First-principles data

Nitrogen trapped by the rhodium vacancy in RhAl (Pm-3m) (N coordination: 4 Al + 1 Rh) was studied in r2SCAN (remark: not checked against measurements), where its binding energy of interstitial N to the vacancy (positive if they attract, without zero-point energy) equals 2.39 eV and its binding energy of interstitial N to the vacancy (positive if they attract, with zero-point energy) equals 2.39 eV.

Within r2SCAN, N trapped at a vacancy of Ti in TiSi (Pnma) (N next to 2 Si and 3 Ti) (remark: not checked against measurements) is found to have a binding energy of interstitial N to the vacancy (positive if they attract, without zero-point energy) of 0.68 eV and a binding energy of interstitial N to the vacancy (positive if they attract, with zero-point energy) of 0.67 eV.

Within PBEsol on rescaled r²SCAN geometries, nitrogen trapped by the aluminum vacancy in OsAl (Pm-3m) (N coordination: 2 Al + 3 Os, one Os atom shifted from Os site to Al site) (remark: not checked against measurements; the lone vacancy reconstructs, with one Os atom moved from its own site to a site of Al) is found to have a binding energy of interstitial N to the vacancy (positive if they attract, without zero-point energy) of 0.74 eV and a binding energy of interstitial N to the vacancy (positive if they attract, with zero-point energy from r2SCAN) of 0.73 eV.

Nitrogen trapped by the silicon vacancy in Pd2Si (P-62m) (the lowest of the inequivalent Si sites, N next to 1 Si and 3 Pd, host Si displaced off the lattice sites) was studied in r²SCAN+rVV10 on rescaled r²SCAN geometries (remark: not checked against measurements; the whole cell distorts, so it may depend much on the cell's size), where its binding energy of interstitial N to the vacancy (positive if they attract, without zero-point energy) equals 0.65 eV and its binding energy of interstitial N to the vacancy (positive if they attract, with zero-point energy from r2SCAN) equals 0.64 eV.

Within r2SCAN, nitrogen trapped by the tantalum vacancy in TaC (Fm-3m) (N coordinated to 5 Ta, host C in off-lattice positions) (remark: not checked against measurements) is found to have a binding energy of interstitial N to the vacancy (positive if they attract, without zero-point energy) of 2.65 eV and a binding energy of interstitial N to the vacancy (positive if they attract, with zero-point energy) of 2.70 eV.

Within RPBE on rescaled r²SCAN geometries, nitrogen trapped by the aluminum vacancy in NiAl (Pm-3m) (N coordination: 2 Ni + 3 Al, one Ni relocated (Ni site → Al site)) (remark: not checked against measurements; the lone vacancy reconstructs, with one Ni atom moved from its own site to a site of Al) is found to have a binding energy of interstitial N to the vacancy (positive if they attract, without zero-point energy) of 1.06 eV and a binding energy of interstitial N to the vacancy (positive if they attract, with zero-point energy from r2SCAN) of 1.06 eV.

Within r2SCAN, nitrogen trapped by the platinum vacancy in PtAl2 (Fm-3m) (N coordinated by 4 Al) (remark: not checked against measurements; a lower, broken-up form of the interstitial isn't counted) is found to have a binding energy of interstitial N to the vacancy (positive if they attract, without zero-point energy) of 2.73 eV and a binding energy of interstitial N to the vacancy (positive if they attract, with zero-point energy) of 2.73 eV.

N trapped at a vacancy in Fe (Im-3m) (ferromagnetic, N next to 5 Fe) was studied in PBEsol on rescaled RPBE geometries (remark: not checked against measurements), where its binding energy of interstitial N to the vacancy (positive if they attract, without zero-point energy) equals 1.19 eV and its binding energy of interstitial N to the vacancy (positive if they attract, with zero-point energy from RPBE) equals 1.19 eV.

N trapped at a vacancy in Al (Fm-3m) (N next to 4 Al) was studied in r2SCAN (remark: not checked against measurements; a site further from the vacancy may bind it more), where its binding energy of interstitial N to the vacancy (positive if they attract, without zero-point energy) equals 0.00 eV and its binding energy of interstitial N to the vacancy (positive if they attract, with zero-point energy) equals 0.00 eV.

Within PBEsol on rescaled r²SCAN geometries, N trapped at a vacancy in W (Im-3m) (N next to 5 W) (remark: not checked against measurements) is found to have a binding energy of interstitial N to the vacancy (positive if they attract, without zero-point energy) of 2.56 eV and a binding energy of interstitial N to the vacancy (positive if they attract, with zero-point energy from r2SCAN) of 2.57 eV.

Nitrogen trapped by the titanium vacancy in TiSi2 (Fddd) (N coordinated by 2 Si) was studied in PBEsol on rescaled r²SCAN geometries (remark: not checked against measurements), where its binding energy of interstitial N to the vacancy (positive if they attract, without zero-point energy) equals 0.60 eV and its binding energy of interstitial N to the vacancy (positive if they attract, with zero-point energy from r2SCAN) equals 0.62 eV.

Within r²SCAN+rVV10 on rescaled r²SCAN geometries, one nitrogen atom captured by a single vacancy in Mo (Im-3m) (N coordinated by 5 Mo) (remark: not checked against measurements) is found to have a binding energy of interstitial N to the vacancy (positive if they attract, without zero-point energy) of 2.05 eV and a binding energy of interstitial N to the vacancy (positive if they attract, with zero-point energy from r2SCAN) of 2.05 eV.

Within RPBE on rescaled r²SCAN geometries, nitrogen trapped by the titanium vacancy in TiAl (P4/mmm) (N coordination: 2 Al + 3 Ti) (remark: not checked against measurements; run without spin, though r2SCAN would give the crystal moments; a site further from the vacancy may bind it more) is found to have a binding energy of interstitial N to the vacancy (positive if they attract, without zero-point energy) of 0.02 eV and a binding energy of interstitial N to the vacancy (positive if they attract, with zero-point energy from r2SCAN) of 0.02 eV.

Nitrogen trapped by the nickel vacancy in NiSi (Pnma) (N coordination: 3 Si + 1 Ni) was studied in r²SCAN+rVV10 on rescaled r²SCAN geometries (remark: not checked against measurements), where its binding energy of interstitial N to the vacancy (positive if they attract, without zero-point energy) equals 1.98 eV and its binding energy of interstitial N to the vacancy (positive if they attract, with zero-point energy from r2SCAN) equals 1.99 eV.

Within r²SCAN+rVV10 on rescaled r²SCAN geometries, one nitrogen atom captured by a single vacancy in Pt (Fm-3m) (N coordinated by 4 Pt) (remark: not checked against measurements; run without spin, though r2SCAN would give the crystal moments; a site further from the vacancy may bind it more) is found to have a binding energy of interstitial N to the vacancy (positive if they attract, without zero-point energy) of 0.11 eV and a binding energy of interstitial N to the vacancy (positive if they attract, with zero-point energy from r2SCAN) of 0.12 eV.

Nitrogen trapped by the aluminum vacancy in TiAl3 (I4/mmm) (lowest-energy Al site, N coordinated by 3 Al and 2 Ti) was studied in RPBE on rescaled r²SCAN geometries (remark: not checked against measurements), where its binding energy of interstitial N to the vacancy (positive if they attract, without zero-point energy) equals 0.97 eV and its binding energy of interstitial N to the vacancy (positive if they attract, with zero-point energy from r2SCAN) equals 0.97 eV.

Within PBEsol on rescaled r²SCAN geometries, N trapped at a vacancy of Ru in RuAl (Pm-3m) (N next to 2 Al and 3 Ru) (remark: not checked against measurements) is found to have a binding energy of interstitial N to the vacancy (positive if they attract, without zero-point energy) of 0.30 eV and a binding energy of interstitial N to the vacancy (positive if they attract, with zero-point energy from r2SCAN) of 0.30 eV.

Within r²SCAN+rVV10 on rescaled r²SCAN geometries, nitrogen trapped by the rhodium vacancy in RhSi (Pnma) (N coordination: 3 Si + 1 Rh) (remark: not checked against measurements) is found to have a binding energy of interstitial N to the vacancy (positive if they attract, without zero-point energy) of 2.23 eV and a binding energy of interstitial N to the vacancy (positive if they attract, with zero-point energy from r2SCAN) of 2.23 eV.